## single Mo adatom on Ru(0001) covered by one pseudomorphic Pd layer
RPBE results
remark: the same calculation in r2SCAN+rVV10 missed its lab check on metal adatoms; functionals disagree on its spin; the added element's arrangement is assumed
adsorption energy from the free atom (negative if bound): -2.348 eV

## a single Mo adatom on Cu(111) with Ru in a quarter of its top layer
RPBE results
remark: the same calculation in r2SCAN+rVV10 missed its lab check on metal adatoms; the adatom is metastable, as it's lower once it enters or rearranges the surface; the slab's magnetism may be an artefact; the added element's arrangement is assumed
adsorption energy from the free atom (negative if bound): -3.583 eV

## single Cu adatom on the Mo(110) surface alloy with 25 at.% Sb in the outermost layer
r2SCAN+rVV10 results
remark: this method missed its lab check on metal adatoms; a lower site may have been missed; the added element's arrangement is assumed
adsorption energy from the free atom (negative if bound): -3.260 eV

## single Ir adatom on a pseudomorphic Rh overlayer two atomic layers thick on Ir(111)
DFT-PBEsol results
remark: the same calculation in r2SCAN+rVV10 missed its lab check on metal adatoms; functionals disagree on its spin; the added element's arrangement is assumed
adsorption energy from the free atom (negative if bound): -6.162 eV

## single C adatom on the W(110) surface
RPBE results
remark: not checked against measurements
adsorption energy from the free atom (negative if bound): -7.729 eV

## Ti/TiC(100) (single adatom, bare surface)
rev-vdW-DF2 results
remark: the same calculation in r2SCAN+rVV10 missed its lab check on metal adatoms
adsorption energy from the free atom (negative if bound): -4.199 eV

## single Ru adatom on the Ta(110) surface alloy with 25 at.% Pt in the outermost layer
DFT-PBEsol results
remark: the same calculation in r2SCAN+rVV10 missed its lab check on metal adatoms; the added element's arrangement is assumed
adsorption energy from the free atom (negative if bound): -7.197 eV

## single Si adatom on the Co(0001) surface
r2SCAN+rVV10 results
remark: not checked against measurements
adsorption energy from the free atom (negative if bound): -4.976 eV